DFT results

HSE06 + Boltzmann transport with a constant mean free path run on RbCu₄Se₃ (P4/mmm), structure optimized with r2SCAN (remark: the same calculation in r2SCAN missed its lab check; so anisotropic that a polycrystal's value can lie far from the mean) finished: ordinary low-field Hall coefficient RH for B ∥ a at 295 K (negative for electrons) = 12.9 ×10⁻¹⁰ m³/C, low-field ordinary RH (295 K, H ∥ c) = 8.04 ×10⁻¹⁰ m³/C, directional mean of the ordinary Hall coefficient for ωcτ ≪ 1 at 295 K (RH < 0 for electrons) = 11.3 ×10⁻¹⁰ m³/C
rev-vdW-DF2//r²SCAN+rVV10 run on otherwise H-covered (0001) surface of 4H-SiC, reaction CH3Cl(g) → CH3* + Cl* (dissociative adsorption) at two neighbouring top atoms (bare Si and bare Si), surface cell area 0.98 nm² (remark: r2SCAN+rVV10 missed its lab check on barriers; a spin crossing wasn't calculated; its electronic state is in doubt) finished: transition-state energy relative to the separated reactants = -0.31 eV
ωB97M-V//ωB97X-D3(BJ) run on gas-phase dissociation c-C3F6⁻ → C3F5⁻ (SMILES F[C]1C(F)(F)C1(F)F) + F, parent molecule: hexafluorocyclopropane (remark: not checked against measurements) finished: D(0 K) = 2.50 eV
PBE0-D3(BJ)//ωB97X-D3(BJ) run on the product complex of the gas-phase ligand exchange Ir(acac)(CO)2 + AlCl3 → IrCl(CO)2 + Al(acac)Cl2, singlet; acac: acetylacetonate (remark: not checked against measurements) finished: enthalpy at 298 K with respect to the infinitely separated reactants = -168.1 kJ mol⁻¹
DFT-r2SCAN run on bcc Mo(211) with 8.2 C atoms per nm², deposited at random and annealed, mean of 2 samples, 146 Å² surface cell finished: mean Mo-C bond length between added atoms and substrate = 2.17 angstrom
r²SCAN molecular dynamics run on SiO₂, lattice O atom given an initial recoil energy, low-quartz structure, supercell of 180 atoms at 0 K, struck atom bound to 2 Si and launched with 22.6 eV along [0.45 0.55 -1 -0.62], 48° from the vector to a bonded atom, O at forward distance 4.5 Å and lateral offset 0.6 Å, one simulation finished: potential energy increase ΔU with respect to the ideal lattice after 27.67 fs = 14.40 eV, potential energy increase ΔU with respect to the ideal lattice after 42.5 fs = 15.87 eV, potential energy increase ΔU with respect to the ideal lattice after 63.74 fs = 16.37 eV, potential energy increase ΔU with respect to the ideal lattice after 94.48 fs = 15.09 eV, potential energy increase ΔU with respect to the ideal lattice after 140.4 fs = 14.46 eV, potential energy increase ΔU with respect to the ideal lattice after 210.45 fs = 13.21 eV
r²SCAN+rVV10 run on BMe3 adsorbed on TiN(111), with a full layer of NH in the places of the next N, molecular adsorption, coverage 1.08 nm⁻² (remark: an idealized termination) finished: adsorption-induced deformation energy of the surface = 0.01 eV, adsorbate contribution to the deformation energy = 0.00 eV, adsorbate-surface interaction energy relative to the deformed fragments = -0.45 eV, Ec^nl contribution to E_ads = -0.31 eV
TASK on r²SCAN geometries run on silicon (space group Fd-3m) with a substitutional thallium concentration of 1.5×10²¹ atoms/cm³ (3.12 at.%), non-SOC calculation, ordered array of neutral impurities, host at its undoped r2SCAN lattice constants (remark: not checked against measurements) finished: ΔE_VBM (doped minus undoped, host cores aligned) = 0.382 eV, unfolded spectral weight of the valence band maximum = 79 %, Tl character of the VBM = 12 %, shift of the conduction band minimum on doping, referenced to the host atomic cores = 0.106 eV, unfolded weight at the conduction band edge Ec = 95 %, atom-projected weight of Tl at the conduction band edge EC = 4.3 %
DFT-r2SCAN run on amorphous In-Ga-Zn oxide (In:Ga:Zn = 1:1:2), Zn atom (bonded to 4 O; 2.92 Å from the defect) at interstitial H (charge -1; as H on metal; nearest metals In at 1.8 Å, In at 1.9 Å, Zn at 2.2 Å, Zn at 2.9 Å and Zn at 3.2 Å) (remark: not checked against measurements; a learned potential made the glass; usually not the lowest form at this charge; includes a lasting rearrangement of the glass; without the cell's charged background, about 0.2 eV higher per unit of positive charge; with the core hole its sign may differ) finished: initial-state contribution to the Zn 1s binding energy shift from the average over Zn atoms in the defect-free film = -0.22 eV, change in the atom's initial-state Zn 1s binding energy on introducing the defect = -0.14 eV
r²SCAN+rVV10 run on polar orthorhombic (Pca21) HfO2 with Yb on 18.8% of the cation sites and compensating vacancies on 4.69% of the O sites, stress-free, one quasi-random Hf26Yb6O61 cell (remark: not checked against measurements; the polar phase is strongly distorted; a more distorted form of the stress-free polar phase is lower) finished: isotropic aggregate bulk modulus, (KV + KR)/2 = 206 GPa, VRH shear modulus = 85 GPa
optB88-vdW//rev-vdW-DF2 run on Ru(EtCp)2 adsorbed on Ru(0001) precovered with 5.0 H per nm², 1.59 nm² surface supercell (remark: the same calculation in rev-vdW-DF2 missed its lab check on clean surfaces; the search may have missed a lower arrangement of the layer) finished: adsorption energy, with more negative values meaning stronger binding = -1.45 eV, shift in adsorption energy vs. the clean surface (positive if weaker) = 0.01 eV
r²SCAN+rVV10 run on unsupported 6-cation-layer Hf₀.₅Zr₀.₅O₂ (001) slab cleaved from the tetragonal P42/nmc phase, indexed on a 3.6 × 3.6 × 5.2 Å cell, Hf and Zr in alternate planes, at +3% biaxial strain, bare, held to its symmetry (remark: not checked against measurements; keeps its phase only while its symmetry is held) finished: tensile surface stress along the 5.21 Å in-plane lattice vector (compression negative) = -0.37 N/m, surface stress in the in-plane direction orthogonal to the 5.21 Å edge of the surface cell (positive values tensile) = 0.40 N/m, unsigned shear surface stress along the cell's 5.21 Å side = 5.98 N/m
r²SCAN+rVV10 run on bare RuAl(110) surface, O atom (bonded to N, and to Ru of the surface) of intact adsorbed Co(CO)3(NO), surface concentration Γ = 1.00 nm⁻² (remark: at best metastable, as a reacted form is lower) finished: oxygen–nitrogen bond length = 1.29 angstrom, interatomic distance of the O-Ru bond (adsorbate to substrate) = 2.13 angstrom, Δz above the uppermost heavy atom of the adsorbate-free surface = 2.1 angstrom
r²SCAN-D4//ωB97X-D3(BJ) run on the gas-phase dissociative ionization e⁻ + SiMe3(OPh) → SiMe2(OPh) + CH3⁺ + 2 e⁻ (remark: not checked against measurements) finished: 0 K thermochemical threshold energy = 13.81 eV
r²SCAN+rVV10 run on bare TiSi₂(001) in the C54 phase, reaction MoCl5 → MoCl5* (between the inhibitors) at a full inhibitor layer of butylphosphonic acid (bound by BuPO3H2 → PC4H10O3* + H*; 3.8 per nm²), 1.57 nm² surface unit cell (remark: not checked against measurements; the slab has a lower form) finished: ΔEr for forming the adsorbed products from the non-interacting reactants = -1.90 eV
r²SCAN ΔSCF on r²SCAN+rVV10 geometries run on bare Si(100) slab with p(2×2) dimer buckling, surface Si atom (bonded to 3 Si, and to Mo of the adsorbate; 0.3 Å below the adsorbate-free surface's top heavy atom) beside the adsorbed product of the step MoO2Cl2 → MoO2Cl* + Cl*, surface concentration Γ = 0.85 nm⁻² (remark: its lab check passed, but had no case like this; the product may have lower forms; less sure, as electrons probably drifted into a level that the hole pulls down) finished: Si 2p3/2 core ionization energy (relative to the vacuum level of the surface with no adsorbate, calibrated using one experimental peak) = 104.29 eV, Si 2p3/2 relative binding energy (substrate line set to zero) = 0.04 eV, final-state term of ΔEB(Si 2p3/2) relative to the substrate peak = 0.01 eV
detailed balance with unit sticking on optB88-vdW//rev-vdW-DF2 run on SiH3N(C(CH3)(NCH3))(CH3) adsorbed on Si-terminated MnP-type RhSi(011) (axes b < a < c) (remark: the same calculation in rev-vdW-DF2 missed its lab check on binding energies; some starts fell apart, so it may be short-lived) finished: desorption rate constant at 200 °C, log10(k/s⁻¹) = 1.2, desorption rate constant at 300 °C, log10(k/s⁻¹) = 4.3, desorption rate constant at 400 °C, log10(k/s⁻¹) = 6.4
HISS run on m-ZrO₂, rhenium at the zirconium position, M_tot = 2 μ_B at q = -1, M_tot = 1 μ_B at q = -2, metastable state at q = -1 (remark: one charge is never the lowest (negative U); the spin is unsure; a lower electronic state was found; the host also self-traps holes; such values missed their lab check) finished: spectral width of the emission at T = 0 K (h⁺ capture, initial q = -2) = 0.46 eV
ωB97M-V//ωB97X-D3(BJ) run on gas-phase reaction WF₄(NH₂)⁻ → WF₃(NH₂) + F⁻ (remark: not checked against measurements) finished: D(0 K) = 3.49 eV
B2GP-PLYP-D3(BJ)//ωB97X-D3(BJ) run on gaseous BMe3(PH3), name: trimethyl(phosphine)boron (remark: not checked against measurements; the ion is at best metastable; a dipole-bound anion wouldn't show in this basis) finished: EA (adiabatic, anion made up of loosely associated fragments) = -0.12 eV
B2GP-PLYP-D3(BJ)//ωB97X-D3(BJ) run on the gas-phase dissociation SiH3(NEt2) → SiH3 + NEt2 (remark: not checked against measurements) finished: 0 K bond dissociation energy = 3.75 eV
DD-RSH-CAM run on 2H-WSe₂ (P6₃/mmc), erbium at the tungsten position (remark: the carriers may be the host's own; this method missed its lab check on levels) finished: E_ZPL (electron capture, initial charge 0) = 1.08 eV, Franck–Condon shift for electron capture at charge 0 = 0.02 eV, peak photon energy emitted if electron capture by the 0 charge state is radiative = 1.06 eV, PL band width W(300 K) for electron capture by the 0 state = 0.08 eV
DFT-r2SCAN run on α-Al₂O₃ (R-3c), antimony at the aluminum position, total spin moment of 1 μB in the -1 charge state and 0 μB in the -2 charge state (remark: such barriers missed their lab check, and real ones can be far lower) finished: classical barrier to electron trapping by the defect in charge state -1, from configuration-coordinate curves = 0.07 eV, ΔEb for e⁻ capture (Marcus), initial charge state -1 = 0.06 eV
DFT-r2SCAN run on a-InGaZnO (In:Ga:Zn = 1:1:4), In atom (bonded to 5 O; 2.62 Å from the defect) at an O vacancy (charge +2; the missing O was bonded to 2 In, 1 Ga and 1 Zn; nearest metals In at 1.9 Å, Zn at 2.0 Å, Ga at 2.4 Å, In at 2.6 Å and Zn at 3.2 Å) (remark: such values missed their lab check, which had only other elements; a learned potential made the glass) finished: ¹¹⁵In NQCC (C_Q) = -460 MHz, η (EFG) = 0.48